{"formula": "FeCr2Se4", "sg": "C2/m", "case": "(110) surface, 17.0 Å film", "xc": "mBEEF", "net magnetic moment μ [μB/atom]": 1.14}
{"formula": "CoSe2", "sg": "C2/m", "case": "(100) surface, 8.8 Å film", "xc": "MACE-MPA-0 (machine-learned potential)", "surface energy γ [J/m2]": 0.35}
{"formula": "AlGa₃Se₄", "sg": "#156", "xc": "rVV10", "bulk modulus K [GPa]": 31}
{"formula": "Ba₃Sn₂Zn₂", "sg": "#12", "case": "Cs incorporated on the Ba sublattice (8-fold site), site fraction 1/12", "xc": "r2SCAN+SOC", "remark": "doubtful: it includes the strain energy of another functional's geometry", "substitutional energy [eV]": 1.42}
{"formula": "LaRu2Sb2", "sg": "P4/nmm", "case": "neutral Ru vacancy (5-fold site), 30-atom cell", "xc": "r2SCAN+SOC", "mean density of states in a window of roughly ±0.4 eV centred on E_F [states/eV per atom]": 0.573}
{"formula": "AgCu (112̄0)", "sg": "#166", "case": "film 8.3 angstroms in thickness", "xc": "HSE06", "remark": "doubtful: it includes the strain energy of another functional's geometry", "surface energy γ [J/m2]": 1.01}
{"formula": "C₃O₂Zr₆", "sg": "#12", "xc": "r2SCAN", "calculated energy band gap [eV]": 0.00}
{"formula": "MoSiTi", "sg": "#189", "xc": "PET-OMat-S (machine-learned potential)", "formation enthalpy [eV per atom]": -0.60}